Simulation summary

Q: What does HSE06 hybrid DFT give for In$_4$P$_3$As in P3m1, #156 (+1.6% uniaxial deformation along [0001])?
A: The strain averaged over the two transverse directions is -0.334 %.

Q: What does r2SCAN meta-GGA give for SnGe$_4$Se$_4$Te in R3m, #160 ((0001) in-plane biaxial strain of +1.5%) (remark: without LO-TO splitting)?
A: The highest optical phonon frequency at Γ is 195 cm-1.